We ran PBE on Pb3HfNb2O9 (Cmmm) and found that its electronic density of states near the Fermi level (within about 0.4 eV) is 0.292 states/eV per atom. When trigonal ordered Ge0.5Si4.5C (No. 156) is calculated with r2SCAN, the electronic density of states near the Fermi level (within about 0.4 eV) is 0.072 states/eV per atom. When hexagonal In3B3N5P (No. 187) is calculated with LDA, the electronic density of states near the Fermi level (within about 0.4 eV) is 0.264 states/eV per atom. We ran PBEsol on tetragonal TaNb4VN6 (No. 123) (5 GPa) and found that its electronic density of states near the Fermi level (within about 0.4 eV) is 0.509 states/eV per atom, its spin polarisation near the Fermi level is 5.13 % and its largest on-site spin moment is 0.681 Bohr magnetons. When Rh2NiAgAl12 (I4/mmm) is calculated with r2SCAN, the electronic density of states near the Fermi level (within about 0.4 eV) is 0.328 states/eV per atom. When cubic Ti4Co7Si6 (No. 229) is calculated with LAK, the electronic density of states near the Fermi level (within about 0.4 eV) is 0.387 states/eV per atom. When Sn2Si4C5Ge (Pm) (-1.2% uniaxial strain along [100]) is calculated with PBEsol, the electronic density of states near the Fermi level (within about 0.4 eV) is 0.094 states/eV per atom, the E_strain is 1.134 meV atom⁻¹ and the longitudinal stress in uniaxial tension (+) or compression (−) is -2.197 GPa. When C14 ScMn2 (P63/mmc) is calculated with PBE, the electronic density of states near the Fermi level (within about 0.4 eV) is 1.150 states/eV per atom. We ran TPSS on K3TaBi2O9 (P4/mmm) (remark: doubtful) and found that its electronic density of states near the Fermi level (within about 0.4 eV) is 0.158 states/eV per atom. We ran r2SCAN on orthorhombic SrLaCuO4 (No. 65) (ε_biax = -1.6% in the (001) plane) and found that its electronic density of states near the Fermi level (within about 0.4 eV) is 0.246 states/eV per atom, its E_strain is 5.411 meV atom⁻¹ and its mean in-plane normal stress in the tension-positive convention is -4.077 GPa. We ran PBE+D3(BJ) on SnZrNb2S8 (P3m1) (+1.6% biaxial strain in the (0001) plane) and found that its electronic density of states near the Fermi level (within about 0.4 eV) is 0.368 states/eV per atom, its E_strain is 5.506 meV atom⁻¹ and its mean in-plane normal stress in the tension-positive convention is 2.635 GPa. When monoclinic RhCoCuNi (No. 8) is calculated with AM05, the electronic density of states near the Fermi level (within about 0.4 eV) is 1.336 states/eV per atom, the spin polarisation near the Fermi level is -46.78 % and the largest on-site spin moment is 1.851 Bohr magnetons. When hexagonal NbW2MoSe8 (No. 187) is calculated with r²SCAN+rVV10, the electronic density of states near the Fermi level (within about 0.4 eV) is 0.203 states/eV per atom. We ran r2SCAN on trigonal HfTiTaN3 (No. 164) and found that its electronic density of states near the Fermi level (within about 0.4 eV) is 0.364 states/eV per atom. When trigonal WTi3Se5Te3 (No. 156) (2 GPa) is calculated with PBE, the electronic density of states near the Fermi level (within about 0.4 eV) is 0.531 states/eV per atom. We ran r2SCAN on orthorhombic Fe3CoPd4Ni4 (No. 25) and found that its electronic density of states near the Fermi level (within about 0.4 eV) is 0.594 states/eV per atom, its spin polarisation near the Fermi level is -56.32 % and its largest on-site spin moment is 3.408 Bohr magnetons.